Within GW (G₀W₀@HSE06), Ag_Ti in anatase TiO2 (I4_1/amd) (1 in 10) (remark: doubtful) is found to have a calculated widest gap near the Fermi level of 1.953 eV. Measurements on undoped TiO2 (anatase, I41/amd) find a band gap of 3.2 eV (bulk).